DFT results

With r2SCAN ΔSCF on r2SCAN+rVV10 geometries, we obtain for a C atom (bonded to 3 H and N; one of 2 alike) of intact adsorbed HNMe2 on hydroxylated (0001) surface of wurtzite ZnO with 5.6 bridging OH groups per nm² (surface coverage 0.92 nm⁻²) (remark: the slab has an unscreened polarization field; the slab's own field lowers the top's lines by roughly 0.2 eV against the substrate's; a bond of the surface opens) a binding energy Eb of the carbon 1s level with respect to the vacuum level of the surface without adsorbates (calibrated to one measured line) of 289.77 eV. With r2SCAN ΔSCF on r2SCAN+rVV10 geometries, we obtain for a C atom (bonded to O and 2 C, and to Cu of the surface; C-O 1.44 Å, C-C 1.47 to 1.51 Å, C-surface Cu 2.00 Å) of intact adsorbed hexafluoroacetylacetone (enol) on bare Cu(100) slab (surface coverage 0.99 nm⁻²) (remark: its lab check passed, but had no case like this) a C 1s binding energy (referenced to the Fermi level, calibrated to one measured line) of 285.41 eV. With r2SCAN ΔSCF on r2SCAN+rVV10 geometries, we obtain for a surface C atom (bonded to 3 H, and to O of the adsorbate; level with the adsorbate-free surface's top heavy atom) beside reacted O3 (turned into CH3O3 (with CH3 from the slab, on Si)) on a-SiO₂ capped with 2.1 trimethylsiloxy and 2.1 OH groups per nm² (surface coverage 0.69 nm⁻²) (remark: its lab check passed, but had no case like this; one small patch, and a learned potential made the glass; the surface is metastable, as it has a lower form; other products may be lower) a binding energy Eb of the carbon 1s level with respect to the vacuum level of the surface without adsorbates (calibrated to one measured line) of 291.15 eV. Calculations on a C atom (bonded to 3 H and Ga) of intact adsorbed GaMe3 on clean, distorted cubic TaN(100) surface (surface coverage 0.65 nm⁻²) with RPBE ΔSCF on r2SCAN+rVV10 geometries (remark: its lab check passed, but had no case like this; the thin slab distorts; the surface is metastable, as it has a lower form; the slab is probably too thin, so it may be 0.4 eV off) yield a C 1s binding energy (referenced to the Fermi level, calibrated to one measured line) of 284.52 eV. Calculations on a C atom (in C16H41HfN4; bonded to 3 H and C; one of 8 alike) of reacted Hf(NEt2)4 (turned into C16H41HfN4 (with H from the slab, on O)) on hydroxylated monoclinic ZrO2(-111), with 4.5 bridging OH per nm² (coverage 0.56 per nm²) with PBEsol ΔSCF on r2SCAN+rVV10 geometries (remark: its lab check passed, but had no case like this; other products may be lower) yield a binding energy Eb of the carbon 1s level with respect to the vacuum level of the surface without adsorbates (calibrated to one measured line) of 289.66 eV. With r2SCAN ΔSCF on r2SCAN+rVV10 geometries, we obtain for a C atom (bonded to 3 H and C; one of 6 alike) of intact adsorbed 2,2,6,6-tetramethyl-3,5-heptanedione (enol) on bare Ru(0001) slab (surface coverage 0.63 nm⁻²) (remark: its lab check passed, but had no case like this) a C 1s binding energy (referenced to the Fermi level, calibrated to one measured line) of 283.99 eV. With RPBE ΔSCF on r2SCAN+rVV10 geometries, we obtain for a C atom (bonded to 3 H and C) of intact adsorbed EtI on bare Co(0001) slab (surface coverage 1.19 nm⁻²) (remark: its lab check passed, but had no case like this; at best metastable, as a reacted form is lower; the hole is probably overscreened in this small cell) a C 1s binding energy (referenced to the Fermi level, calibrated to one measured line) of 285.03 eV. Calculations on a C atom (bonded to H and 2 C, and to Hf of the surface) of intact adsorbed MgCp2 on fluorinated (-111) face of monoclinic-phase HfO₂ carrying 18.3 fluorine atoms per square nanometer (surface coverage 0.76 nm⁻²) with PBEsol ΔSCF on r2SCAN+rVV10 geometries (remark: its lab check passed, but had no case like this; the surface is metastable, as it has a lower form; partly dissociated, with a bond stretched by over 18%; a bond of the surface opens) yield a binding energy Eb of the carbon 1s level with respect to the vacuum level of the surface without adsorbates (calibrated to one measured line) of 291.25 eV. With PBEsol ΔSCF on r2SCAN+rVV10 geometries, we obtain for a C atom (in CH2O; bonded to 2 H and O, and to Pt of the surface) of the adsorbed product of the step OMe* → H2C=O* + H* (earlier: OMe is adsorbed alone) on bare Pt(111) slab (surface coverage 0.94 nm⁻²) (remark: the program warned about the relaxation's electronic state; the product may have lower forms) a C 1s binding energy (referenced to the Fermi level, calibrated to one measured line) of 284.63 eV. Calculations on a C atom (bonded to 3 F and C; one of 2 alike) of intact adsorbed hexafluoroacetylacetone (enol) on a-Si₂N₂O carrying 1.7 NH₂, 3.4 OH and 3.4 NH groups per square nanometre (surface coverage 0.85 nm⁻²) with HSE06 ΔSCF on r2SCAN+rVV10 geometries (remark: its lab check passed, but had no case like this; one small patch, and a learned potential made the glass; the surface is metastable, as it has a lower form; at best metastable, as a reacted form is lower) yield a binding energy Eb of the carbon 1s level with respect to the vacuum level of the surface without adsorbates (calibrated to one measured line) of 297.64 eV. With HSE06 ΔSCF on r2SCAN+rVV10 geometries, we obtain for a C atom (bonded to 3 H and N; C-N 1.47 Å; one of 9 alike) of intact adsorbed Ta(NMe2)5 on bare β-Si3N4(0001) (coverage 0.67 per nm²) (remark: its lab check passed, but had no case like this; the surface is metastable, as it has a lower form; at best metastable, as a reacted form is lower) a binding energy Eb of the carbon 1s level with respect to the vacuum level of the surface without adsorbates (calibrated to one measured line) of 291.60 eV. With RPBE ΔSCF on r2SCAN+rVV10 geometries, we obtain for a C atom (in C10H9Ni; bonded to H and 2 C, and to 2 Mo of the surface) of reacted NiCp2 (split into C10H9Ni (on Mo) and H (on Mo)) on bare Mo(110) slab (surface coverage 0.89 nm⁻²) (remark: its lab check passed, but had no case like this; other products may be lower) a C 1s binding energy (referenced to the Fermi level, calibrated to one measured line) of 284.01 eV. Calculations on a C atom (in C3H7O; bonded to H, O and 2 C) of reacted iPrOH (split into C3H7O (on Ta) and H (on Ta)) on bare Ta(110) slab (surface coverage 0.81 nm⁻²) with r2SCAN ΔSCF on r2SCAN+rVV10 geometries (remark: other products may be lower) yield a C 1s binding energy (referenced to the Fermi level, calibrated to one measured line) of 286.42 eV. Calculations on a C atom (in C8H25N4Zr; bonded to 3 H and N; one of 8 alike) of reacted Zr(NMe2)4 (turned into C8H25N4Zr (with H from the slab, on O)) on (100) surface of Si₀.₅Ge₀.₅ with each dimer capped by OH at silicon and H at germanium, the groups alternating sides along the row (surface coverage 0.82 nm⁻²) with PBEsol ΔSCF on r2SCAN+rVV10 geometries (remark: its lab check passed, but had no case like this; one random arrangement of the alloy; other products may be lower) yield a binding energy Eb of the carbon 1s level with respect to the vacuum level of the surface without adsorbates (calibrated to one measured line) of 290.25 eV. With RPBE ΔSCF on r2SCAN+rVV10 geometries, we obtain for a C atom (bonded to 3 C, and to Rh of the surface) of intact adsorbed Ru(EtCp)2 on bare Rh(111) slab (surface coverage 1.01 nm⁻²) (remark: its lab check passed, but had no case like this; partly dissociated, with a bond stretched by over 18%) a C 1s binding energy (referenced to the Fermi level, calibrated to one measured line) of 284.35 eV. Calculations on a C atom (bonded to 2 H, N and C; one of 4 alike) of intact adsorbed SiH2(NEt2)2 on amorphous Al₂O₃ bearing 7.2 OH groups per square nanometer (surface coverage 0.45 nm⁻²) with PBEsol ΔSCF on r2SCAN+rVV10 geometries (remark: its lab check passed, but had no case like this; one small patch, and a learned potential made the glass; the surface is metastable, as it has a lower form) yield a binding energy Eb of the carbon 1s level with respect to the vacuum level of the surface without adsorbates (calibrated to one measured line) of 291.01 eV.